DFT results

[r2SCAN+rVV10] C18H16BrS8 [P-1, triclinic]: average atomic basin volume of carbon from Bader analysis = 9.8 Å³, average atomic basin volume of hydrogen from Bader analysis = 6.3 Å³, average atomic basin volume of sulfur from Bader analysis = 23.0 Å³, average atomic basin volume of bromine from Bader analysis = 43.5 Å³
[DFT-r2SCAN] Pd-Au compound Pd3Au13 [Amm2, orthorhombic]: average atomic basin volume of palladium from Bader analysis = 15.4 Å³, average atomic basin volume of gold from Bader analysis = 17.4 Å³
[DFT-r2SCAN] calcium gallium antimonide (Ca6Ga2Sb) [Immm, orthorhombic]: average atomic basin volume of calcium from Bader analysis = 19.0 Å³, average atomic basin volume of gallium from Bader analysis = 46.2 Å³, average atomic basin volume of antimony from Bader analysis = 61.9 Å³
[DFT-r2SCAN] B2 YMg [Pm-3m]: average atomic basin volume of yttrium from Bader analysis = 23.7 Å³, average atomic basin volume of magnesium from Bader analysis = 31.8 Å³
[r2SCAN+rVV10] manganese titanium telluride (MnTiTe4) [P2/m, monoclinic]: average atomic basin volume of manganese from Bader analysis = 12.3 Å³, average atomic basin volume of titanium from Bader analysis = 10.8 Å³, average atomic basin volume of tellurium from Bader analysis = 35.7 Å³
[DFT-r2SCAN] Au7Zn2Ga [C2/c]: average atomic basin volume of gold from Bader analysis = 19.1 Å³, average atomic basin volume of zinc from Bader analysis = 11.1 Å³, average atomic basin volume of gallium from Bader analysis = 11.8 Å³
[r2SCAN+rVV10] lanthanum silver selenide (LaAgSe2) [Cc, monoclinic]: average atomic basin volume of silver from Bader analysis = 23.6 Å³, average atomic basin volume of lanthanum from Bader analysis = 21.5 Å³, average atomic basin volume of selenium from Bader analysis = 32.8 Å³
[DFT-r2SCAN] lanthanum zinc silicide (La3Zn2Si4) [C2/m, monoclinic]: average atomic basin volume of lanthanum from Bader analysis = 23.2 Å³, average atomic basin volume of zinc from Bader analysis = 18.5 Å³, average atomic basin volume of silicon from Bader analysis = 22.9 Å³
[DFT-r2SCAN] VCoRuIr [Pmmm]: average atomic basin volume of vanadium from Bader analysis = 8.7 Å³, average atomic basin volume of cobalt from Bader analysis = 10.6 Å³, average atomic basin volume of ruthenium from Bader analysis = 14.7 Å³, average atomic basin volume of iridium from Bader analysis = 17.1 Å³
[DFT-r2SCAN] YNiBC [P4/nmm, tetragonal]: average atomic basin volume of yttrium from Bader analysis = 13.2 Å³, average atomic basin volume of nickel from Bader analysis = 12.1 Å³, average atomic basin volume of boron from Bader analysis = 6.5 Å³, average atomic basin volume of carbon from Bader analysis = 16.4 Å³
[DFT-r2SCAN] Mg-Ni-Pd compound Mg4NiPd [P4/mmm, tetragonal]: average atomic basin volume of magnesium from Bader analysis = 7.5 Å³, average atomic basin volume of nickel from Bader analysis = 36.0 Å³, average atomic basin volume of palladium from Bader analysis = 36.6 Å³
[DFT-r2SCAN] Sr2Pt [Fm-3m]: average atomic basin volume of strontium from Bader analysis = 23.5 Å³, average atomic basin volume of platinum from Bader analysis = 52.3 Å³
[DFT-r2SCAN] lanthanum palladium fluoride (LaPd2F8) [C2/m, monoclinic]: average atomic basin volume of lanthanum from Bader analysis = 18.2 Å³, average atomic basin volume of palladium from Bader analysis = 13.7 Å³, average atomic basin volume of fluorine from Bader analysis = 14.7 Å³
[DFT-r2SCAN] Sc4NCl6 [Pbam]: average atomic basin volume of scandium from Bader analysis = 10.4 Å³, average atomic basin volume of nitrogen from Bader analysis = 16.2 Å³, average atomic basin volume of chlorine from Bader analysis = 27.8 Å³
[DFT-r2SCAN] strontium tantalum oxide (Sr2Ta5O9) [P4/mmm, tetragonal]: average atomic basin volume of strontium from Bader analysis = 16.8 Å³, average atomic basin volume of tantalum from Bader analysis = 11.8 Å³, average atomic basin volume of oxygen from Bader analysis = 12.6 Å³
[DFT-r2SCAN] Sr-Zn-Al compound Sr2ZnAl [Amm2, orthorhombic]: average atomic basin volume of strontium from Bader analysis = 24.7 Å³, average atomic basin volume of zinc from Bader analysis = 41.5 Å³, average atomic basin volume of aluminum from Bader analysis = 38.7 Å³
[DFT-r2SCAN] magnesium platinum gold oxide (MgPt2AuO6) [Cmmm, orthorhombic]: average atomic basin volume of magnesium from Bader analysis = 5.3 Å³, average atomic basin volume of platinum from Bader analysis = 13.8 Å³, average atomic basin volume of gold from Bader analysis = 17.1 Å³, average atomic basin volume of oxygen from Bader analysis = 11.0 Å³
[DFT-r2SCAN] Au8Sb [I4/mmm]: average atomic basin volume of gold from Bader analysis = 18.3 Å³, average atomic basin volume of antimony from Bader analysis = 18.8 Å³
[DFT-r2SCAN] cadmium zirconium fluoride (CdZrF6) [Fm-3m, cubic]: average atomic basin volume of cadmium from Bader analysis = 14.5 Å³, average atomic basin volume of zirconium from Bader analysis = 9.9 Å³, average atomic basin volume of fluorine from Bader analysis = 17.2 Å³
[DFT-r2SCAN] Mg-Pt compound Mg3Pt [P6_3/mmc, hexagonal]: average atomic basin volume of magnesium from Bader analysis = 7.3 Å³, average atomic basin volume of platinum from Bader analysis = 53.9 Å³
[r2SCAN+rVV10] C16H17ClN2O3 [P-1, triclinic]: average atomic basin volume of carbon from Bader analysis = 9.4 Å³, average atomic basin volume of hydrogen from Bader analysis = 5.6 Å³, average atomic basin volume of oxygen from Bader analysis = 16.2 Å³, average atomic basin volume of nitrogen from Bader analysis = 13.3 Å³, average atomic basin volume of chlorine from Bader analysis = 29.7 Å³
[r2SCAN+rVV10] thallium ytterbium chloride (Tl3YbCl6) [P2_1/c, monoclinic]: average atomic basin volume of thallium from Bader analysis = 30.7 Å³, average atomic basin volume of ytterbium from Bader analysis = 13.7 Å³, average atomic basin volume of chlorine from Bader analysis = 32.0 Å³
[DFT-r2SCAN] scandium titanium tin carbide (Sc4Ti2Sn3C3) [C2/c, monoclinic]: average atomic basin volume of scandium from Bader analysis = 10.7 Å³, average atomic basin volume of titanium from Bader analysis = 10.4 Å³, average atomic basin volume of tin from Bader analysis = 30.2 Å³, average atomic basin volume of carbon from Bader analysis = 16.5 Å³
[r2SCAN+rVV10] barium aluminum antimonide (Ba2Al2Sb3) [C2/m, monoclinic]: average atomic basin volume of barium from Bader analysis = 29.6 Å³, average atomic basin volume of aluminum from Bader analysis = 14.9 Å³, average atomic basin volume of antimony from Bader analysis = 47.6 Å³
[DFT-r2SCAN] K2SnS6O21 [P-3, trigonal]: average atomic basin volume of potassium from Bader analysis = 20.5 Å³, average atomic basin volume of tin from Bader analysis = 9.6 Å³, average atomic basin volume of sulfur from Bader analysis = 3.9 Å³, average atomic basin volume of oxygen from Bader analysis = 17.3 Å³
[DFT-r2SCAN] Ca-La-Ni compound Ca2LaNi [Amm2, orthorhombic]: average atomic basin volume of calcium from Bader analysis = 25.1 Å³, average atomic basin volume of lanthanum from Bader analysis = 31.4 Å³, average atomic basin volume of nickel from Bader analysis = 33.5 Å³
[DFT-r2SCAN] Fe-Ru-Rh compound FeRuRh6 [P4/mmm, tetragonal]: average atomic basin volume of iron from Bader analysis = 10.1 Å³, average atomic basin volume of ruthenium from Bader analysis = 13.3 Å³, average atomic basin volume of rhodium from Bader analysis = 14.2 Å³
[DFT-r2SCAN] sodium chromium titanium sulfide (Na2Cr2TiS6) [C2/m, monoclinic]: average atomic basin volume of sodium from Bader analysis = 9.2 Å³, average atomic basin volume of chromium from Bader analysis = 9.6 Å³, average atomic basin volume of titanium from Bader analysis = 8.8 Å³, average atomic basin volume of sulfur from Bader analysis = 27.5 Å³
[DFT-r2SCAN] lintisite (Na3LiTi2Si4O14·2H2O): average atomic basin volume of sodium from Bader analysis = 8.3 Å³, average atomic basin volume of lithium from Bader analysis = 3.2 Å³, average atomic basin volume of titanium from Bader analysis = 6.9 Å³, average atomic basin volume of hydrogen from Bader analysis = 2.0 Å³, average atomic basin volume of silicon from Bader analysis = 2.8 Å³, average atomic basin volume of oxygen from Bader analysis = 16.0 Å³
[DFT-r2SCAN] zirconium manganese antimonide (Zr5MnSb2) [I4/mcm, tetragonal]: average atomic basin volume of zirconium from Bader analysis = 17.9 Å³, average atomic basin volume of manganese from Bader analysis = 21.6 Å³, average atomic basin volume of antimony from Bader analysis = 30.6 Å³
[DFT-r2SCAN] zirconium niobium carbide (ZrNbC2) [R-3m, rhombohedral]: average atomic basin volume of zirconium from Bader analysis = 11.2 Å³, average atomic basin volume of niobium from Bader analysis = 11.2 Å³, average atomic basin volume of carbon from Bader analysis = 13.0 Å³
[DFT-r2SCAN] strontium platinum oxide (Sr4PtO6) [R-3c, rhombohedral]: average atomic basin volume of strontium from Bader analysis = 16.5 Å³, average atomic basin volume of platinum from Bader analysis = 12.2 Å³, average atomic basin volume of oxygen from Bader analysis = 14.2 Å³